Calculated properties

NH₂/NH-terminated β-Si₃N₄(0001) (6.0 NH₂ nm⁻², 6.0 NH nm⁻²), band of the wag of NH2 bonded to Hf and Si (mixed with the twist of NH2 bonded to Hf and Si; the highest in wavenumber of 3 such; one mode per cell) at the reacting site after the step N-H* + HfCl4 → N-HfCl3* + HCl, supercell cross-section 1.5 nm² by r2SCAN+rVV10 (remark: such values missed their lab check in r2SCAN+rVV10; the product may have lower forms) → vibrational frequency in the harmonic approximation 950 cm^-1
P21/c monoclinic phase of ZrO₂ with Ho dopants at 6.25% of cation sites and charge-neutralizing O vacancies at 1.56% of sites, zero stress, one Zr₃₀Ho₂O₆₃ special quasirandom structure (SQS) by HSE06 on r2SCAN+rVV10 geometries (remark: not checked against measurements) → total energy relative to the ferroelectric orthorhombic phase (Pca21) -57.0 meV per formula unit
reaction NiCp(NO)* → Ni(NO)* + (Cp)* on Ni/Si-terminated NiSi(111) precovered with 4.3 I per nm², cell cross-section 1.16 nm^2 by harmonic transition-state theory on optB88-vdW//rev-vdW-DF2 (remark: the same calculation in rev-vdW-DF2 missed its lab check on clean surfaces' barriers; the saddle has no imaginary mode on a rigid slab; the layer rearranges into a higher form than its reference, and a lower one may exist; DFT didn't follow the whole path; the saddle is mainly another motion than the bond's breaking; may be too fast, as any rise to the separated fragments isn't counted; further bonds break past the saddle) → log10 of the reactive sticking probability at 300 °C, assuming no blocking by the layer -0.9
BaF₂(111) facet, reaction Ba(CH3)* + F* + CH4(g) → Ba(CH3)2* + HF(g) at a top Ba atom (originally bonded to 7 F), 1.48 nm^2 surface supercell by ωB97M-V//r2SCAN+rVV10 (remark: not checked against measurements) → reaction energy ΔE for taking up the ligand 3.11 eV
hafnium zirconate (HfZrO₄) in Pc, Ti_Hf-Al_Hf pair, polar orthorhombic phase, Hf and Zr in alternate (001) planes, charge -2, spin 1/2, about C1 symmetry, nucleus: Zr with 7 O at 2.05 to 2.24 Å, 3.39 Å from the atom with the most spin by PBEsol on HSE06 geometries (remark: not checked against measurements) → quadrupolar coupling constant of ⁹¹Zr 15.7 MHz
interstitial H near the interface of SiO2 on Si(001) (model 2), 7.0 Å into the Si from interface 2, bonded to 2 Si at charge +1, bonded to 1 Si at charge -1 by HISS (remark: one site in one model; a metastable level in HSE06; the same calculation in HSE06 missed its lab check) → E(+1/0) − EV, with EV of Si 1.11 eV
baddeleyite-type hafnium dioxide, W_Hf-Sn_Hf pair, lowest-energy configuration for each charge state by DD-r2SCAN (remark: not checked against measurements) → relaxation volume in charge state +2 with the Fermi level at the valence band maximum -4.8 Å³, relaxation volume ΔV_rel of the +2 charge state, Fermi energy at the conduction band edge -2.3 Å³, dE_f/dε_∥ ((001) biaxial strain, tension positive, charge state +2, EF = E_VBM) 214 meV/%, dE_f/dε (uniaxial stress ∥ [100], tensile ε > 0, q = +2, EF = E_VBM) 115 meV/%
polar orthorhombic (Pca21) ZrO2 with La on 6.25% of the cation sites and compensating vacancies on 1.56% of the O sites, clamped to the polar phase's (111) plane at +1% biaxial strain, in its own lowest orientation, one quasi-random Zr30La2O63 cell by HSE06 on r2SCAN+rVV10 geometries (remark: not checked against measurements) → highest occupied state relative to that of the polar Pca2_1 film (anion alignment) 0.00 eV, E_CBM − E_CBM(polar Pca21 film), aligned at the anions 0.00 eV
otherwise clean germanium (001)-(2×1) surface, reaction H* + Br* → HBr(g) (recombinative desorption) at the two atoms of one dimer (Ge-H and Sn-Br), periodic surface cell, 2.56 nm² by r2SCAN+rVV10 (remark: other bonds change too; the saddle covers only part of the step; the saddle may be that of another motion) → zero-point energy correction to the activation energy -0.05 eV
hydroxylated α-Al₂O₃(0001) (15.3 bridging OH/nm²), band of the O-H stretch of OH bonded to two Al (one mode per cell) at the reacting site before the step O-SiMe3* + Al2Me6 → O-Al2Me5* + SiMe4 (earlier: SiMe3(NMe2) binds at O-H and loses NMe2 as HNMe2), supercell cross-section 1.4 nm² by r2SCAN+rVV10 (remark: such values missed their lab check in r2SCAN+rVV10) → vibrational frequency in the harmonic approximation 3859 cm^-1, Morse-corrected vibrational frequency 3671 cm^-1, harmonic wavenumber after deuteration (H → D) 2809 cm^-1
α-cristobalite SiO2(101) with 4.9 single silanols per nm², band of the O-H stretch of hydrogen-bonded OH bonded to Si and Ta (one mode per cell) at the reacting site before the step Ta-O-H* + HfCl4 → Ta-O-HfCl3* + HCl (earlier: TaCl5 binds at O-H and loses Cl as HCl, then H2O replaces the grafted group's Cl with OH, releasing HCl (four times)), 1.6 nm² cell by DFT (PBEsol) → d_avg of the bonds involved in the stretching mode 0.994 Å
N(CH₃)₂ on the Al/Ru-terminated (110) surface of RuAl by rev-vdW-DF2 (remark: this method missed its lab check) → ΔE_form with CH₄, NH₃ and H₂ gases as the energy reference 1.25 eV
RP-phase Sr₄Hf₃O₁₀, film with +2% equibiaxial strain in the (001) plane, P21/c symmetry, Ruddlesden-Popper prototype cell axes, a ≤ b by DFT (PBEsol) (remark: the same calculation in r2SCAN+rVV10 missed its lab check; the Ruddlesden-Popper cell can't hold tilts that may lower it; r2SCAN+rVV10 missed a lab check of how strain shifts anatase's soft mode) → soft phonon frequency for polarization along a 90 cm^-1, wavenumber of the soft transverse optical phonon polarised along b 90 cm^-1, frequency of the soft mode polarized along c 123 cm^-1, proportion of the ionic dielectric response along a arising from the soft phonon 0.21, ratio of the soft-mode dielectric strength to the ionic permittivity along b 0.21, proportion of the ionic dielectric response along c arising from the soft phonon 0.15
Ti(N(CH3)2)2Cl2 adsorbed on Al-terminated γ-TiAl(110) precovered with 3.7 CH3CH(CH2)CH3 per nm², 1.37 nm² cell by rev-vdW-DF2 (remark: this method missed its lab check on clean surfaces; the surface itself rearranges; may include a further rebuilding of the surface; it binds differently on the clean surface) → shift in adsorption energy vs. the clean surface (positive if weaker) 1.78 eV
a-Ga-Zn-O (cation ratio Ga:Zn = 1:5), O atom (bonded to 4 Zn; to 3 Zn without the defect; 3.35 Å from the defect) at interstitial H (charge -1; as a hydroxyl; nearest metals Zn at 2.4 Å, Zn at 2.5 Å, Zn at 2.5 Å, Zn at 2.8 Å and Zn at 3.1 Å) by HSE06 on r2SCAN geometries (remark: such values missed their lab check; a learned potential made the glass; it may ionize in a larger cell; metals trap two of the electrons, and in HSE06 such forms are almost never as stable as charge +1) → ¹⁷O quadrupole coupling C_Q (eQV_zz/h) 1.96 MHz
amorphous In-Ga-Zn-O (In:Ga:Zn = 3:1:1), O atom (bonded to 2 In, 1 Ga and 1 Zn; 3.22 Å from the defect) at interstitial H (charge +1; as a hydroxyl; nearest metals Ga at 2.4 Å, In at 2.6 Å, Ga at 2.6 Å, In at 2.9 Å and In at 2.9 Å) by HSE06 on r2SCAN geometries (remark: such values missed their lab check; a learned potential made the glass) → ¹⁷O quadrupole coupling C_Q (eQV_zz/h) -2.75 MHz
reaction of RuCl₂(CO)₃ with HI to form RuClI(CO)₃ and HCl in the gas phase by r2SCAN-D4//ωB97X-D3(BJ) (remark: the same calculation in ωB97M-V missed its lab check on transition metals' reaction enthalpies) → ΔH_rxn at 298 K -30.4 kJ/mol
(100) face of bare copper, ordered monolayer of the carboxylic acid C12H25NO2 (R-COOH → RCOO* + ½ H2, R = 11-aminoundecyl), packing density 5.26 molecules/nm², 2 per supercell by rev-vdW-DF2 (remark: this kind of calculation missed its lab check; such tilts were far too large) → average inclination of the tails to the substrate normal 29.5 deg
NbSi2 in P6222, O trapped at a vacancy of Nb, O next to 3 Si, including the vacancy's formation, O taken from H2O with release of H2, removed Nb referred to the pure element by PBEsol on rescaled r2SCAN geometries (remark: not checked against measurements) → solution energy E_sol excluding zero-point energy 4.52 eV, E_sol incl. r2SCAN ZPE 4.30 eV
Ru substituting for Si at the Σ9 (221)[1-10] symmetric tilt grain boundary in fluorite CoSi2, one solute atom per 1.27 nm² by r2SCAN meta-GGA (remark: not checked against measurements) → Rice-Wang change in work of separation per solute atom, solute at its most stable site on either fracture surface (negative if embrittling) 0.29 eV, change in the Griffith work of interfacial separation due to the solute (most stable site on either fracture surface) 0.04 J/m^2, E_seg^FS (substitutional in bulk CoSi₂ → lowest-energy site on either fracture surface, negative = bound) -0.92 eV
a-In-Ga-O (cation ratio In:Ga = 1:1), O atom (bonded to 2 In and 1 Ga; 2.69 Å from the defect) (the higher in coupling of 2 such) at an O vacancy holding two H (charge 0; as two H on metals; the missing O was bonded to 3 In and 1 Ga; nearest metals In at 1.9 Å, In at 2.1 Å, Ga at 2.4 Å, In at 2.5 Å and In at 3.9 Å) by LAK on r2SCAN geometries (remark: such values missed their lab check; a learned potential made the glass) → ¹⁷O quadrupole coupling C_Q (eQV_zz/h) 4.11 MHz
m-zirconium oxide, Va_O-La_Zr pair, charge -1, on the O site with 3 Zr at 2.05 to 2.16 Å, atom: Zr with 6 O at 2.10 to 2.36 Å, 2.0 Å from the defect by r2SCAN ΔSCF (remark: such values missed their lab check, which had only other elements) → Zr 3d core-electron binding energy shift (ΔCEBE) relative to the pristine lattice -1.22 eV, initial-state term of ΔEB(Zr 3d) (defective minus perfect crystal) -0.55 eV, final-state term of the Zr 3d CLS (referenced to the defect-free bulk) -0.67 eV
amorphous In-Ga-Zn-O (In:Ga:Zn = 1:4:1), O atom (bonded to 1 In, 1 Ga and 2 Zn; 2.92 Å from the defect) at an O vacancy holding two H (charge +2; as one H on metal and a hydroxyl; the missing O was bonded to 1 In, 1 Ga and 1 Zn; nearest metals Ga at 2.1 Å, Zn at 2.2 Å, In at 2.7 Å, Ga at 2.8 Å and Zn at 3.1 Å) by HSE06 on r2SCAN geometries (remark: such values missed their lab check; a learned potential made the glass) → ¹⁷O quadrupole coupling C_Q (eQV_zz/h) 1.91 MHz
gaseous HfF3(NH2), name: amidotrifluorohafnium by binary-encounter-Bethe (BEB) theory on G0W0 levels//ωB97X-D3(BJ) (remark: not checked against measurements) → total electron-impact ionization cross section at the peak 9.92 Å², incident electron energy at maximum ionization cross section 101 eV